* Pd₂Si (P-62m), randomly distributed O interstitials, c = 12.2/100 per lattice site: r2SCAN on PBEsol geometries (remark: from only two cells; the lattice partly rebuilt itself on relaxing; a cell changed shape, which a film might not allow) density of states at the Fermi level 0.27 states/(eV atom)
* TiSi (Pnma), freestanding NW (wire axis ∥ [010], D = 0.56 nm), wire stoichiometry Ti₃Si₃, 6 atoms in the 1D unit cell: RPBE on rescaled r2SCAN geometries density of states at the Fermi level 0.627 states/(eV atom)
* NbAs (I4₁md), freestanding 1.13-nm-thick (112)-oriented thin film, thickness: 10 atomic layers, surfaces: nonequivalent, top termination: Nb: DFT-r2SCAN (remark: magnetic here, unlike the bulk, perhaps spuriously; functionals differ widely on its moments) density of states at the Fermi level 0.207 states/(eV atom)
* TiSi₂ (Fddd), freestanding 1.85-nm-thick (010)-oriented thin film, slab of 27 atomic planes with two silicon-terminated surfaces, each cut 0.72 Å above the next titanium plane, indexed with a shortest and c longest: DFT-r2SCAN density of states at the Fermi level 0.417 states/(eV atom)